DFT results

2-atom W cluster on the clean Si0.5Ge0.5(100) surface with a p(2x2) buckled-dimer reconstruction, lowest-energy isomer located, incl. any surface reaction | r2SCAN+rVV10 (remark: this method missed its lab check; it reacts with the surface, and a lower structure may well be missing) | energy per metal atom referenced to the bulk phase of the metal: 2.24 eV | E_b/n relative to isolated gas-phase atoms (positive = bound): 6.12 eV
Fe6 cluster adsorbed on monolayer MoTe2, lowest-energy isomer identified, without surface reaction | rev-vdW-DF2 (remark: the same calculation in r2SCAN+rVV10 missed its lab check; a larger cell may hold a lower, longer shape) | energy per metal atom referenced to the bulk phase of the metal: 1.94 eV | E_b/n relative to isolated gas-phase atoms (positive = bound): 3.09 eV
Pd_4 on clean TiC(100), lowest-energy isomer identified, without surface reaction | RPBE (remark: the same calculation in r2SCAN+rVV10 missed its lab check; this method wrongly makes the bulk metal magnetic) | energy per metal atom referenced to the bulk phase of the metal: 0.26 eV
Ag_3 adsorbed on TMS-functionalized α-cristobalite SiO2(101) (2.4 O-TMS and 2.4 OH groups per nm²), lowest-energy isomer identified, without surface reaction | GGA-PBEsol (remark: the same calculation in r2SCAN+rVV10 missed its lab check; may include a change of the surface itself; an atom lies within the surface) | energy per metal atom referenced to the bulk phase of the metal: 1.80 eV | E_b/n relative to isolated gas-phase atoms (positive = bound): 1.29 eV
Pd_2 adsorbed on the (2×1) O/W(110) surface with 0.50 ML O in triply coordinated sites, lowest-energy isomer identified, without surface reaction | RPBE (remark: the same calculation in r2SCAN+rVV10 missed its lab check; this method wrongly makes the bulk metal magnetic) | energy per metal atom referenced to the bulk phase of the metal: -0.02 eV